{"compound": "one H₂ molecule on a freestanding defect-free 1H-MoS₂ single layer", "system": "at the top of the permeation barrier", "method": "r²SCAN+rVV10", "remark": "the gas bonds to the opening on its way, and may stay there; the molecule splits and forms again on the way", "highest harmonic normal-mode frequency of the guest with all host atoms fixed [cm-1]": 1267, "2nd highest harmonic wavenumber of the guest with the sheet frozen [cm-1]": 1116, "3rd highest guest harmonic frequency in the rigid-membrane approximation [cm-1]": 1026, "ν_harm of the permeant's 4th highest vibration with the membrane immobilised [cm-1]": 936, "ν_harm of the permeant's 5th highest vibration with the membrane immobilised [cm-1]": 700, "frozen-sheet imaginary wave number ν̃‡ along the reaction coordinate [cm-1]": 223}
{"compound": "H_i in the interfacial region of SiO₂ on Si(111)", "system": "amorphous SiO₂ layer, 3.4 Å away from interface 1, bonded to 1 oxygen when the charge is +1 and to 1 silicon when it is -1", "method": "HISS", "remark": "one site in one model; shallow levels aren't counted", "charge state stable for all Fermi levels in the Si band gap [e]": 1}
{"compound": "bare monoclinic ZrO2(-111)", "system": "C atom (in C3H9Si; bonded to 3 H and Si; one of 3 alike) of reacted SiMe3F (split into C3H9Si (on O) and F (on Zr)), coverage 0.75 per nm²", "method": "HSE06 ΔSCF on r²SCAN+rVV10 geometries", "remark": "its lab check passed, but had no case like this; other products may be lower", "BE(C 1s) relative to E_vac of the surface prior to adsorption (single-line experimental calibration) [eV]": 289.24}
{"compound": "vapor-phase conversion of NiCl₂ into NiH(CH₃O)Cl₂ via CH₃OH oxidative addition", "method": "CCSD(T)//ωB97X-D3(BJ)", "remark": "the same calculation in ωB97M-V missed its lab check on transition metals' reaction enthalpies; a species has a lower, rearranged form; a species is a high-lying triplet, not what would really form", "ΔrH(298 K) [kJ/mol]": 205.5}
{"compound": "hydroxylated TiO₂ (anatase) (001), 4.7 terminal OH/nm^2", "system": "reaction O-TiCl3* + H2O → O-TiCl2(OH)* + HCl (co-reactant's ligand exchange; following O-H* + TiCl4 → O-TiCl3* + HCl; the grafted Ti is bonded to one O and one OH of the surface), A = 1.28 nm² per surface cell", "method": "r²SCAN+rVV10", "remark": "not checked against measurements", "reaction energy from separated reactants to separated products, best site found [eV]": -0.34}
{"compound": "a-HfO₂ with 6.7 F/nm²", "system": "ligand transfer F* + GeCl4 → Cl* + GeFCl3, which hands Cl to a top Hf atom (originally bonded to 5 F and 1 O), surface area of 1.19 nm² per cell", "method": "RPBE//r²SCAN+rVV10", "remark": "r2SCAN+rVV10 missed its lab check on barriers; one patch of a glass that a learned potential made; the barrier may be largely the molecule's release from another site; the surface is metastable, as it has a lower form", "activation barrier relative to the adsorbed state [eV]": 0.58, "relative energy of the transition state, with the separated reactants as zero [eV]": 0.94, "reverse activation energy from the adsorbed products [eV]": 0.39, "overall barrier including desorption (largest rise from any state to a later one) [eV]": 0.94}
{"compound": "Co substituting for Al at the Σ11 (113)[1-10] symmetric tilt grain boundary in L12 Al3Sc", "system": "0.9 solute atoms per nm²", "method": "LDA + Landauer transport", "remark": "the same calculation in r2SCAN missed its lab check on pure metals' clean boundaries; the solute hardly binds there; the solute's site lies off the boundary plane; what a magnetic solute adds depends strongly on the functional; the functionals differ on the solute's moment; may not be converged; its magnetic state is unsure", "ΔRA relative to the clean boundary [fΩ m²]": 0.12, "RA product [fΩ m²]": 1.83, "average electron reflection coefficient [%]": 51.2, "area-normalised Landauer conductance, G/A [×10¹⁵ S/m²]": 0.2796}
{"compound": "cleavage of hydrogen from surface-bound CH₃C(CH₂)NC(CH₃)NCH(CH₂)CH₂, with CH₂CH(CH₂)NC(CH₃)NC(CH₂)CH₂ and H both staying adsorbed, on NiAl(100) terminated by aluminum", "method": "RPBE//rev-vdW-DF2", "activation barrier relative to the adsorbed reactant [eV]": 0.59}
{"compound": "low-density amorphous InGaZnO₄ (5.53 g/cm³)", "system": "O atom (neighbours Ga at 1.85 Å (which has 5 O), Ga at 1.87 Å (4 O), In at 2.19 Å (5 O)), melt-quench model no. 5, without defects, 1 eV smearing, energy calibration from the experimental ZnO peak position", "method": "LAK with a full core hole on r²SCAN geometries", "remark": "not checked against measurements; a learned potential made the glass", "cross section at the 1st of 4 maxima in the O K-edge NEXAFS spectrum [Mb]": 0.92, "O K-edge XANES peak height (absolute cross section, 2nd of 4 peaks) [Mb]": 1.02, "O K-edge absorption cross section at the 3rd of 4 peaks [Mb]": 0.58, "O K-edge absorption cross section at the 4th of 4 peaks [Mb]": 0.47}
{"compound": "Ti₅Si₃", "space_group": "P6₃/mcm", "system": "Heᵢ diffusion, top of the minimum-energy path for diffusion along [001], 6 Ti in the first coordination shell of He", "method": "r2SCAN", "QTAIM atomic charge q(He) [e]": -0.14, "volume of the He atom's Bader basin [Å3]": 5.7}
{"compound": "second TS of hydrolytic Ge–Si bond scission by H2O in aqueous Ge(SiH₃)(OH)F-SiH₃ (a molecular model of SiGe)", "system": "3 further explicit waters, in pure water, associative path; at this point: Ge-Si breaks", "method": "ωB97M-V/SMD//B3LYP-D4", "Wiberg bond index of the Ge–Si bond to the leaving group": 0.08, "intrinsic atomic orbital (IAO) charge on the Ge center [e]": 1.35, "IAO charge on the leaving Si [e]": -0.27}
{"compound": "amorphous InGaZnO_x (In/Ga/Zn molar ratio 2/3/1)", "system": "O atom (bonded to 1 In and 3 Ga; 3.41 Å from the defect) at an O vacancy (charge +2; the missing O was bonded to 1 In and 2 Ga; nearest metals Ga at 1.9 Å, Ga at 2.3 Å, In at 2.5 Å, In at 3.0 Å and Ga at 3.2 Å)", "method": "r2SCAN", "remark": "not checked against measurements; a learned potential made the glass; without the cell's charged background, about 0.2 eV higher per unit of positive charge; with the core hole its sign may differ", "initial-state O 1s core-level shift (CLS) from the mean O binding energy in the defect-free film [eV]": 0.95, "O 1s binding energy shift in the initial-state approximation, relative to the same atom without the defect [eV]": 0.40}
{"compound": "the reaction N2H4* → 2 NH2* on Mo(110) precovered with 2.3 acac per nm²", "system": "1.75 nm² cell, acac: acetylacetonate", "method": "harmonic transition-state theory on RPBE//rev-vdW-DF2", "remark": "the layer has a lower arrangement that the search missed", "200 °C forward rate constant, log10(k/s⁻¹)": 9.8, "300 °C forward rate constant, log10(k/s⁻¹)": 10.5, "400 °C forward rate constant, log10(k/s⁻¹)": 11.0}
{"compound": "intermediate in the aqueous cleavage of the Si-H bond of Si(SiH3)3-H (a cluster model of silicon) by F⁻", "system": "2 further explicit waters, etchant at 1 mol/L, associative path; at this point: adduct", "method": "B3LYP-D4/C-PCM", "Si–H distance to the leaving group [Å]": 1.580, "new Si–F bond length [Å]": 1.928, "new bond–leaving group bond angle [°]": 180}
{"compound": "theta-Al2O3", "space_group": "C2/m", "system": "N on O's site next to interstitial H, charge -1, spin 1/2, on the O site with 3 Al at a mean 1.83 Å, about Cs symmetry, nucleus: O with 4 Al at 1.84 to 2.00 Å, 2.38 Å from the atom with the most spin, mean of 2 alike", "method": "DD-PBE0 on HSE06 geometries", "remark": "this charge is never the stable one", "isotropic ¹⁷O HFCC [MHz]": -55.0, "electron–nuclear dipolar coupling constant T for ¹⁷O (A∥ = A_iso + 2T) [MHz]": -4.14, "¹⁷O quadrupole coupling constant [MHz]": -0.71, "Voronoi atomic spin population ρ [electrons]": 0.034}
{"compound": "F-decorated dangling bond on an N atom bonded to two Ga and one Al near the interface between Al₂O₃ and the Al₀.₂₅Ga₀.₇₅N(0001) substrate", "system": "at a depth of 1.3 Å in Al₀.₂₅Ga₀.₇₅N, measured from interface 2 between its N face (000-1) and Al₂O₃", "method": "HSE06", "remark": "one site in one model; a lower structure may be missing; the passivant doesn't stay bonded at the defect; the defect moves or rebonds away from this site; this method missed its lab check", "thermodynamic charge transition level ε(0/-1) referenced to the Al₀.₂₅Ga₀.₇₅N valence band maximum [eV]": 1.36, "thermodynamic charge transition level ε(-1/-2) referenced to the Al₀.₂₅Ga₀.₇₅N valence band maximum [eV]": 2.04}